Calculated properties

Formula  Symmetry  Case  Functional  Remark  Result
rutile TiO2 with 2 Ti replaced by Y and 1 oxygen vacancy in a supercell of 8 formula units  -  (101) film with in-plane lattice fixed to IrO2, most favorable arrangement found, P1 symmetry, in the ideal rutile frame, one domain, fixed-cell response at 0 K  r2SCAN+rVV10 with PBEsol's Born charges and ε∞  this method missed its lab check; the rutile cell is partly reconstructed; the cell is polar, so this may be a frozen ferroelectric's response; undoped rutile TiO2 comes out much too soft  avg. static dielectric constant κ 39.6; out-of-plane static dielectric constant 45.6; static k-value in the a direction 30.9; static relative permittivity along the b axis 30.7; c-axis static κ 57.3
gas-phase dissociative ionization e⁻ + W(O)Me2 → W(O)Me⁺ + CH3 + 2 e⁻  -  -  PBE0-D3(BJ)//ωB97X-D3(BJ)  not checked against measurements; a ground state's spin is unsure  Eth (thermochemical, 0 K) 10.77 eV
Ir monomer at an A step (square microfacet) on Rh(111)  -  -  PBEsol  the same calculation in r2SCAN+rVV10 missed its lab check on metal adatoms; one such structure, met by chance  adsorption energy from the free atom, once it has entered or rearranged the surface -7.883 eV
orthorhombic Ni2Si (nickel silicide)  Pnma  H hopping between interstitial positions, without tunneling correction, fastest diffusion direction [010]  r2SCAN + harmonic transition-state theory  not checked against measurements; reaching this path from the most stable site may cost more  log10 of the diffusion coefficient in m²/s at 100 °C -12.5; log10 of the diffusion coefficient in m²/s at 400 °C -9.6; log10 of the diffusion coefficient in m²/s at 800 °C -8.3; diffusion activation energy Q (from the slope of the Arrhenius plot at 400 °C) 0.48 eV; log₁₀[D₀/(m² s⁻¹)] at 400 °C -6.0
the gas-phase dissociation Zn(OH)(acac) → Zn(acac) + OH  -  acac: acetylacetonato  r2SCAN-D4//ωB97X-D3(BJ)  not checked against measurements  bond dissociation energy (BDE) at 0 K 4.07 eV
amorphous InGaZnO4 with a low mass density of 5.53 g cm⁻³  -  O atom (bonded to 1 In and 2 Ga at 1.86 to 2.19 Å), sample 3, generated by quenching, no defect introduced  HSE06 on r2SCAN geometries  such values missed their lab check; a learned potential made the glass  ¹⁷O quadrupolar coupling constant C_Q 5.47 MHz
(2×1) Si(100) with H on every dimer atom, one each, after 3.4 nm⁻² of the H is displaced by F  -  reaction H(surface) + HF(g) → F(surface) + H2(g), in-plane supercell area: 1.18 nm2  rev-vdW-DF2//r2SCAN+rVV10  r2SCAN+rVV10 missed its lab check on metals  mean reaction energy between zero coverage and this coverage -0.97 eV; mean differential reaction energy over the coverage step from 1.7 per nm² to this coverage -0.96 eV
initially bare InP(110), after adsorbing 2.0 HCl per nm²  -  1.47 nm² cell  r2SCAN+rVV10  -  mean net atomic charge (Bader) before modification, surface P that gains 1 added H neighbours -0.82 e; average Bader charge on surface P atoms with 1 added H, after surface modification -0.14 e; mean d(P–In) of intact back bonds, pre-modification, surface P receiving 1 added H 2.528 Å; ⟨d(P–In)⟩ of the intact back bonds after modification for surface P bonded to 1 of the added H atoms 2.563 Å
reaction Ir(cod)Cp(g) + 13 NH3(g) → Ir(s) + 13 HCN(g) + 43/2 H2(g)  -  cod: 1,5-cyclooctadiene  ωB97M(2) with measured sublimation enthalpies  the same calculation in ωB97M-V missed its lab check  enthalpy of reaction at 298 K 23.16 eV
clean Ru(0001)  -  C atom (in C6H6N; bonded to H and 2 C, and to Ru of the surface; C-C 1.43 to 1.44 Å, C-surface Ru 2.17 Å; one of 3 alike) of the adsorbed product of the step aniline → NHPh* + H* (aniline dissociates at a bond to H), adsorption density 0.99 nm⁻²  r2SCAN+rVV10  the product may have lower forms  C–H bond length 1.08 Å; z − z(top heavy atom of the adsorbate-free surface) 2.2 Å
fcc Cu Σ11 (113)[1-10] symmetric tilt GB with N at the boundary  -  interstitial, 3.14 solute atoms/nm²  r2SCAN + Landauer transport  this method missed its lab check on pure metals' clean boundaries; may not be converged  change in specific resistance relative to the clean grain boundary 0.386 fΩ m²; ASR (area-specific resistance) 0.451 fΩ m²; mean electron reflectivity 33.8 %; conductance per area from the Landauer formula 0.7495 ×10¹⁵ S/m²
[VCl(H2O)5]²⁺(aq)  -  triplet state, octahedral geometry  B3LYP-D4/C-PCM with no outer waters  -  internuclear distance between the most positively charged H and the O bonded to it 0.972 Å; zero point energy EZP 328.2 kJ mol⁻¹; coordination number of vanadium 6
amorphous organosilica (SiCOH) with a quarter of its siloxane linkages replaced by Si-CH2-Si (represented by Si32C16O48H32)  -  reaction Si-C + NH3 → Si-NH2 + H-C of one molecule with one Si-C bond, scissile bond of 1.86 Å chosen to give a low-energy transition structure, attacked Si center bearing 2 O and 2 C, departing C bearing 2 H and 2 Si, angled 105°, 106° and 126° from that bond  r2SCAN+rVV10  this method missed its lab check on reaction energies; the glass is a bond-switching model  ΔrG at 25 °C and gas partial pressures of 1 bar each 0.10 eV; ΔrG at 400 °C and gas partial pressures of 1 bar each 0.69 eV; ΔrG at 900 °C and gas partial pressures of 1 bar each 1.42 eV
N2 adsorbed on bare anatase TiO2(101)  -  coverage 0.86 per nm², intact  ωB97M-V//r2SCAN+rVV10  -  adsorption energy E_ads (negative = exothermic) -0.33 eV
amorphous In-Zn mixed oxide with a molar In-to-Zn ratio of 1:1  -  O atom (bonded to 2 In and 2 Zn; 2.85 Å from the defect) at an O vacancy holding one H (charge -1; as H on metal; the missing O was bonded to 3 In and 1 Zn; nearest metals In at 1.7 Å, In at 2.3 Å, In at 2.5 Å, In at 2.5 Å and Zn at 3.5 Å)  r²SCAN  such values missed their lab check; a learned potential made the glass; it may ionize in a larger cell; metals trap two of the electrons, and in HSE06 such forms are almost never as stable as charge +1  ¹⁷O quadrupolar coupling constant C_Q -1.43 MHz; asymmetry ηQ of the quadrupole coupling tensor 0.85
a free-standing (001) film of 6 cation layers cut from polar orthorhombic (Pca21) ZrO2  -  polar axis c, with 2 × (O replaced by 2 F) on each face per 27 Å² cell, faces named by its polarization as cut  PBEsol on r2SCAN+rVV10 geometries  not checked against measurements; the film left that phase as it relaxed, and what it became depends on the search; rough, as the bare film leaves this phase  total-energy change per oxygen atom of the bare film replaced by 2 F, with uptake of HF and release of H2O (exothermic if negative) -2.463 eV